Calculated properties

TASK on r²SCAN geometries run on F-43m AlAs with [Ge_As] = 1.4×10²¹ cm⁻³ (6.25% of As sites), periodically doped with neutral impurities, r2SCAN cell parameters from before doping, excluding SOC (remark: not checked against measurements) finished: average energy of the Ge p-derived valence-band level, referenced to the valence band maximum = -0.53 eV, bottom of the Ge p level in the valence band (above the valence band edge) = -0.73 eV, upper bound of the Ge p resonance in the valence band relative to the VBM = -0.21 eV, fractional occupation of the Ge p level in the VB = 99 %, share on Ge of the Ge p level in the valence band = 32 %